Simulation summary

## ordered Sn₀.₂Si₀.₈ (C2/c, #15), substitutional Bi on the Si site (site 2 of 4), 1 in 24
optPBE-vdW results
remark: doubtful
substitution energy: 1.17 eV

## Sn₄ZrS₆Se₄ (P3m1, #156), substitutional N on the S site (site 4 of 6), 1 in 18
N12 results
remark: doubtful: it includes the strain energy of another functional's geometry
substitution energy: 2.88 eV

## Mn3Co (Pm-3m), Ru substituting for Co, 1 in 8
MACE-MPA-0 (machine-learned potential) results
substitution energy: 0.49 eV

## PdNa₂S₂ (Cmc2₁, #36), substitutional Cd on the Na site (7-fold site), 1 in 12
r2SCAN+SOC results
substitution energy: 1.74 eV

## scheelite-type BaMoO4 (I41/a), W substituting for Mo, 1 in 4
HSE06 results
remark: doubtful
substitution energy: -0.66 eV

## Cd3Zn4Te7 (P1), Sb substituting for Te (site 3 of 7), 1 in 14
r2SCAN+D4 results
remark: doubtful: it includes the strain energy of another functional's geometry
substitution energy: 1.66 eV

## Zn₅MgS₄Se₂ (Cm, #8), substitutional In on the Zn site (site 4 of 5), 1 in 10
r2SCAN results
substitution energy: 1.85 eV

## LiNi2Si (Fm-3m), Sb substituting for Si, 1 in 8
HSE06 results
substitution energy: 0.75 eV

## B₃P₂Sb (P3m1, #156), substitutional Te on the P site (site 4 of 4), 1 in 16
LDA results
remark: doubtful: it includes the strain energy of another functional's geometry
substitution energy: 2.88 eV

## VCu₃S₂Te₂ (Cmm2, #35), substitutional Zn on the Cu site (site 2 of 2), 1 in 12
r2SCAN results
substitution energy: 0.05 eV

## ZnMgSiO₄ (Pmc2₁, #26), substitutional Ag on the Mg site, 1 in 4
PET-OMat-S (machine-learned potential) results
substitution energy: 6.35 eV

## ZrS3 (P21/m), Co substituting for Zr, 1 in 8
HSE06 results
remark: doubtful: it includes the strain energy of another functional's geometry
substitution energy: 5.85 eV